crystal; space group; functional; V/N [A^3/atom]
NaCo3Ru4O12; Im-3; r²SCAN; 10.1